- BiCuOTe (P4/nmm), partner: sapphire(0001), face: (1 0 0): a learned potential, on a structure that it relaxed and DFT didn't interfacial adhesion work W_adh with α-alumina (0001) (MLIP energies and relaxed geometry, without DFT relaxation) 0.77 J/m^2, ML force field wetting ratio W_a/W_c on (0001) sapphire (MLFF-relaxed, not DFT-relaxed) 0.67, interfacial energy with sapphire(0001) (MLIP, on the MLIP-relaxed structure, no DFT relaxation) 1.77 J/m^2
- HfZrC (Imma), partner: sapphire(0001): a learned potential, on a structure that it relaxed and DFT didn't interfacial adhesion work W_adh with α-alumina (0001) (MLIP energies and relaxed geometry, without DFT relaxation) 1.38 J/m^2